DFT results

crystal	case	method	bond distance of the new Al-N bond in the product state [Å]	bond distance of the new C-Al bond in the product state [Å]
clean AlN(10-10)	reaction Al(CH3)3(g) → Al(CH3)2* + CH3* (dissociative adsorption; Al(CH3)2 goes to the N atom and CH3 to the Al atom) at two bonded surface atoms (bare Al and bare N), 1.23 nm² cell	r2SCAN+rVV10	1.80	1.98